First-principles data

r²SCAN gives an O atom (bonded to 1 Ga and 2 Zn; 2.60 Å from the defect) at an O vacancy with one H 2.8 Å away (charge -1; as H on metal; the missing O was bonded to 2 Ga and 1 Zn; the metals nearest to the vacant site are Ga at 1.5 Å, Zn at 1.9 Å, Ga at 2.1 Å, Zn at 3.3 Å and Ga at 3.4 Å) in a-Ga-Zn-O (cation ratio Ga:Zn = 1:1) (remark: such values missed their lab check; a learned potential made the glass; metals trap two of the electrons) a ¹⁷O QCC (C_Q) of 5.92 MHz and an asymmetry parameter η of the electric field gradient tensor of 0.70.
r2SCAN+rVV10 predicts that MeOH adsorbed on chlorinated α-Al2O3(0001), with 5.1 terminal Cl and 5.1 bridging OH per nm² (coverage 0.73 per nm², intact) has a Bader charge on the adsorbate (net, positive for electron loss) of 0.01 e and a vacuum level shift upon adsorption of -0.71 eV.
rev-vdW-DF2 predicts that Ti(CH3)Cp2 adsorbed on N/Ti-terminated TiN(100) has a maximum C–C bond distance in the adsorbate of 1.47 angstrom.
r²SCAN predicts that the recoil ejection of RuCl from the surface of initially clean Ru(0001) surface with Cl at a coverage of 7.9 × 10¹⁴ cm⁻² (kick along the outward normal to the group fragment of 1 Ru and 1 Cl as a whole with ligands that it shared with its neighbours, which has 9 Ru-Ru, 2 Ru-Cl and 2 Cl-Ru bonds to the surface and whose Ru lies 2.09 Å below the highest atom, 0.76 nm² cell at 0 K) has a mean ruthenium-ruthenium bond length to the surface before the kick of 2.67 angstrom, a mean ruthenium-chlorine bond length to the surface before the kick of 2.90 angstrom, a mean chlorine-ruthenium bond length to the surface before the kick of 2.45 angstrom, a Ru-Cl interatomic distance within the group, before the kick of 2.63 angstrom, a Q_Bader(group) before recoil of -0.21 e and an initial Bader charge of the Ru recoil atom of 0.23 e.
HSE06 gives near-interface O interstitial in the m-HfO2(001)/a-SiO2 stack (0.3 Å into the monoclinic HfO2 from interface 2, bonded to 2 Si at charge +2, bonded to 2 Si at charge -2) (remark: one site in one model; the defect moves or rebonds away from this site; its depth differs with its charge; this method missed its lab check) a thermodynamic transition level ε(+2/+1) referenced to the valence band maximum of monoclinic HfO2 of 1.09 eV, a (+2/+1) CTL below the CBM of m-HfO2 of 4.59 eV, a thermodynamic transition level ε(+2/+1) relative to the valence band maximum of amorphous SiO2 of 1.70 eV, a (+2/+1) charge transition level below the CBM of amorphous SiO2 of 5.77 eV, a thermodynamic transition level ε(+1/0) referenced to the valence band maximum of monoclinic HfO2 of 1.47 eV and a (+1/0) CTL below the CBM of m-HfO2 of 4.21 eV.
r2SCAN ΔSCF on HSE06+D3(BJ) geometries gives an O atom (bonded to 2 Si at 1.62 to 1.65 Å with an angle of 119°; 2.7 Å from the defect's centre; 6.0 Å into the amorphous SiO2 from the other interface) at an O vacancy (charge 0; 7.6 Å into the amorphous SiO2 from the interface) in a stack of monolayer MoS2 capped with amorphous SiO2 (remark: atoms' shifts narrowly missed their lab check; one small model of the interface) a ΔBE (O 1s, same atom, with defect minus without) of -0.37 eV.
harmonic transition-state theory on RPBE//rev-vdW-DF2 predicts that the loss of one H atom from adsorbed CH3CH2CH2C to the Rh(100) surface, leaving CH3CH2CHC* and H* has a log10(k_1/s⁻¹), forward step, T = 200 °C of 7.7, a log10(k_1/s⁻¹), forward step, T = 300 °C of 8.7, a log10(k_1/s⁻¹), forward step, T = 400 °C of 9.4 and a 300 °C reverse rate constant per site at unit coverages, log10(k/s⁻¹) of 8.4.
HISS gives an interstitial O atom near the interface of a Si2N2O layer on Si(001) (4.4 Å into the amorphous Si2N2O from interface 1, bonded to 2 Si at charge 0, bonded to 3 Si at charge -2) (remark: one site in one model; shallow levels aren't counted; includes a wider rearrangement of the stack) a single stable charge state over the full range of E_F in the Si gap of 0.00 e.